According to optB88-vdW//rev-vdW-DF2, the reaction RuCp2* → Ru(Cp)* + (Cp)* on Ru(0001) precovered with 7.5 NH per nm² (1.59 nm² of surface per periodic cell) (remark: the same calculation in rev-vdW-DF2 missed its lab check on clean surfaces' barriers; the barrier may be too high, as the path starts above the reactants' lowest state; DFT didn't follow the whole path) has an intrinsic activation energy of the surface step, from the adsorbed reactant of 1.83 eV and a transition-state energy relative to the gas-phase reactant of 0.85 eV.
At the optB88-vdW//rev-vdW-DF2 level, *CH<sub>2</sub>CHCC → *CHCHCC + *H over Mo(111) (remark: the same calculation in rev-vdW-DF2 missed its lab check) shows an intrinsic activation energy of the surface step, from the adsorbed reactant of 0.66 eV.
According to RPBE//rev-vdW-DF2, the reaction H2* → 2 H* on Al/Ni-terminated NiAl(110) precovered with 8.5 O per nm² (0.94 nm² of surface per periodic cell) has an intrinsic activation energy of the surface step, from the adsorbed reactant of 0.52 eV, a reverse barrier referenced to the products adsorbed separately of 0.22 eV, a transition-state energy relative to the gas-phase reactant of 0.54 eV and a transition-state destabilization relative to the clean surface, both energies referenced to the gas (positive = less stable) of 0.16 eV.
According to rev-vdW-DF2, scission of surface-bound RhH(PF<sub>3</sub>)<sub>4</sub> into surface-bound RhH(PF<sub>3</sub>)<sub>3</sub> and PF<sub>3</sub> on Rh(111) predosed with P to 5.1 atoms/nm² (1.57 nm² of surface per periodic cell) (remark: this method missed its lab check on clean surfaces' barriers) has an intrinsic activation energy of the surface step, from the adsorbed reactant of 0.95 eV and a transition-state energy relative to the gas-phase reactant of 0.40 eV.
At the RPBE//rev-vdW-DF2 level, the reaction ring-C6* → chain-C6* on Ni-terminated δ-Ni2Si(100) (axes b < a < c) (chain-C6: a chain of bare carbon atoms, ring-C6: a ring of bare carbon atoms) shows an intrinsic activation energy of the surface step, from the adsorbed reactant of 0.27 eV.
According to rev-vdW-DF2, C<sub>2</sub>H<sub>6</sub>* dissociation to 2 CH<sub>3</sub>* on the Al termination of RuAl(100) (remark: this method missed its lab check) has an intrinsic activation energy of the surface step, from the adsorbed reactant of 2.45 eV and a transition-state energy relative to the gas-phase reactant of 2.25 eV.
At the rev-vdW-DF2 level, cyclo[C(CH<sub>2</sub>CH<sub>3</sub>)(SiI<sub>3</sub>)CHCHCHCH](ads) → cyclo[C(CH<sub>2</sub>CH<sub>3</sub>)(SiI<sub>2</sub>)CHCHCHCH](ads) + I(ads) on the mixed Ru/Si-terminated (110) surface of CsCl-structured RuSi (remark: this method missed its lab check) shows an intrinsic activation energy of the surface step, from the adsorbed reactant of 0.39 eV and a transition-state energy relative to the gas-phase reactant of -1.03 eV.
At the RPBE//rev-vdW-DF2 level, C<sub>2</sub>H<sub>5</sub> transfer from adsorbed Al(Me-amd)(C<sub>2</sub>H<sub>5</sub>) to the Al/Co-terminated CoAl(110) surface to form adsorbed Al(Me-amd) (Me-amd: N,N'-dimethylacetamidinate) shows an intrinsic activation energy of the surface step, from the adsorbed reactant of 0.01 eV.